ScZr2ZnN in No. 123 / HSE06 / density of states N(E) averaged over approximately E_F ± 0.2 eV: 0.341 states/eV per atom / G_VRH: 98.24 GPa / E_VRH: 238.7 GPa / elastic constant C11: 309.3 GPa / elastic constant C12: 72.67 GPa / elastic constant C13: 60.45 GPa
Y2TiNbSi2 in No. 115 / HSE06 (remark: doubtful: the cells may be in different spin or electronic states, so their differences needn't come from the stated change) / density of states N(E) averaged over approximately E_F ± 0.2 eV: 0.401 states/eV per atom
infinite-layer CaCuO2, uniaxial strain ε = +1.5% along [110] / rMS-RPBEl / density of states N(E) averaged over approximately E_F ± 0.2 eV: 0.178 states/eV per atom / average v_F: 6.740 10⁵ m/s / E_strained − E_unstrained: 2.054 meV atom⁻¹ / uniaxial stress σ (positive in tension): 4.122 GPa
CrAl in No. 221 / AM05 (remark: not the ground state) / density of states N(E) averaged over approximately E_F ± 0.2 eV: 0.545 states/eV per atom / average v_F: 3.552 10⁵ m/s / spin polarization around the Fermi energy: -21.42 % / largest atomic spin magnetic moment: 2.456 μ_B
V2NbMo in No. 123, constrained to the V2NbFe lattice / r2SCAN / density of states N(E) averaged over approximately E_F ± 0.2 eV: 1.209 states/eV per atom / average v_F: 4.346 10⁵ m/s
WRh2Al in No. 123 / HSE06 / density of states N(E) averaged over approximately E_F ± 0.2 eV: 0.202 states/eV per atom / average v_F: 8.790 10⁵ m/s / G_VRH: 163.6 GPa / E_VRH: 409.3 GPa / elastic constant C11: 552.8 GPa / elastic constant C12: 111.2 GPa
Nb3Al5 in Pmmm / LDA+SOC / density of states N(E) averaged over approximately E_F ± 0.2 eV: 0.562 states/eV per atom
Ir5LiAl4 in P4/mmm, on the lattice of Ir5ZnAl4 / r2SCAN / density of states N(E) averaged over approximately E_F ± 0.2 eV: 0.243 states/eV per atom
Nb2Mn in No. 140 / HSE06 / density of states N(E) averaged over approximately E_F ± 0.2 eV: 0.746 states/eV per atom / spin polarization around the Fermi energy: -17.38 % / G_VRH: 46.07 GPa / E_VRH: 123.1 GPa / elastic constant C11: 184.9 GPa / elastic constant C12: 115.8 GPa
NbNi2 in No. 71, ε_biax = +3.6% in the (001) plane / MS1 / density of states N(E) averaged over approximately E_F ± 0.2 eV: 0.697 states/eV per atom / average v_F: 3.587 10⁵ m/s / E_strained − E_unstrained: 34.48 meV atom⁻¹ / average in-plane normal stress (+ tensile, − compressive): 11.71 GPa
La3CSn in Pm-3m / HSE06 / density of states N(E) averaged over approximately E_F ± 0.2 eV: 0.398 states/eV per atom
AgLa2 in P4/mmm / r2SCAN / density of states N(E) averaged over approximately E_F ± 0.2 eV: 1.285 states/eV per atom / intraband plasma frequency ω_p (isotropic average): 3.784 eV / ħω_p,ab: 4.088 eV / Drude plasma energy ħω_p along the c axis: 3.087 eV / product of resistivity and electron mean free path, averaged over directions: 13.29 10⁻¹⁶ Ω m² / product of resistivity and electron mean free path in the ab plane: 10.82 10⁻¹⁶ Ω m²